| Formula | Space group | Method | Result |
|---|---|---|---|
| MnCN2 | P6_3/mmc | hybrid DFT (HSE06) | computed least direct gap 3.80 eV |
| GaAlSe3 | R3m | at 0 K, r²SCAN+rVV10 | largest clamped Pockels coefficient r 10.15 pm/V; largest clamped n³r 177.6 pm/V; clamped n³r over the permittivity along the field in the best direction 22.69 pm/V |